First-principles data

[DFT-r2SCAN] ScPt₂Si (space group Pnma, no. 62), face: (1 0 1): surface energy of the most stable (101) termination = 1.63 J/m^2
[DFT-r2SCAN] LaPd₂Ga (space group Pnma, no. 62), face: (1 0 1): surface energy of the most stable (101) termination = 0.98 J/m^2
[r2SCAN+rVV10] Rb₄ZrSe₄ (space group P4₂/nmc, no. 137), face: (1 0 1): surface energy of the most stable (101) termination = 0.33 J/m^2